We ran EAM (force field) on FePt2Ni (Cmmm) ((001) in-plane biaxial strain of +1%) and found that its cell volume per atom is 13 Å³ per atom.

When ordered Zr0.5Ti0.5O2 (I-4m2) ((001) in-plane biaxial strain of +3%) is calculated with DFT (PBE), the strain along the (001) plane normal is -3.537 %.

We ran LDA (VWN) on K3Cl2Br (P-3m1) (+2% biaxial strain in the (0001) plane) and found that its hole effective mass m_h* harmonically averaged over directions is 1.334 mₑ.

When Fe2Pt3 (R-3m) ((0001) in-plane biaxial strain of -1.5%) is calculated with optB88-vdW, the net magnetic moment μ is 1.2 μB per atom.

We ran PBEsol+D3(BJ) on Bi2Te2S (R-3m) (+3.6% biaxial strain in the (0001) plane) and found that its strain energy per atom is 17.04 meV atom⁻¹ and its average in-plane normal stress (+ tensile, − compressive) is 2.504 GPa.

When TlGaPAs (Pmm2) (+2% uniaxial strain along [001], other dimensions held) is calculated with DFT-LDA, the strain energy per atom is 2.903 meV atom⁻¹ and the σ (uniaxial, tension positive) is 1.925 GPa.

When TaWSe4 (P-3m1) (under uniaxial strain of -0.8% in the [1-100] direction) is calculated with PBE+D3(BJ), the near-Fermi-level density of states (DOS, window half-width ≈ 0.4 eV) is 0.353 states/eV per atom, the strain energy per atom is 0.718 meV atom⁻¹ and the σ (uniaxial, tension positive) is -1.314 GPa.

When V6AlSiC4 (P-6m2) is calculated with DFT (PBEsol), the cell volume per atom is 10 Å³ per atom.